{"formula": "Mo₄RuCo", "sg": "R3̄m", "xc": "PET-OMat-S (machine-learned potential)", "formation energy from the elements [eV/atom]": 0.62}
{"formula": "L12 TiZn3", "sg": "Pm-3m", "xc": "DFT-r2SCAN", "electronic DOS in a window of about ±0.2 eV centered on the Fermi energy [states/eV per atom]": 0.739, "average Fermi velocity [10⁵ m/s]": 3.849}
{"formula": "Sr₂ScNbO₆", "sg": "I4/m", "case": "-1.5% uniaxial strain along [100]", "xc": "WC", "E(ε) − E(0) [meV/atom]": 2.001, "uniaxial stress σ (positive in tension) [GPa]": -3.294}
{"formula": "Ga2NSb", "sg": "P3m1", "xc": "revTPSS", "formation energy from the elements [eV/atom]": -0.06}
{"formula": "rock-salt RbBr", "sg": "Fm-3m", "case": "at 3 GPa", "expt.": "RbBr (NaCl structure, Fm-3m) at ambient pressure: band gap 7.2 eV", "xc": "GW (G0W0@PBE)", "calculated E_g^dir [eV]": 7.020}
{"formula": "HfSSe", "sg": "P3m1", "case": "-4.5% uniaxial strain along [0001]", "xc": "GW (G0W0@PBE)", "calculated energy gap [eV]": 1.14}
{"formula": "Co₄NiSi₁₀", "sg": "C2/m", "xc": "GFN1-xTB (tight binding)", "V/N [Å³ per atom]": 13.8}
{"formula": "MnFeGe₂", "sg": "P2₁", "case": "+0.8% uniaxial strain along [100]", "xc": "DFT (LDA)", "electronic DOS in a window of about ±0.2 eV centered on the Fermi energy [states/eV per atom]": 0.869, "spin polarization near the Fermi level [%]": -48.45, "largest single-site spin moment (m_max) [Bohr magnetons]": 1.858}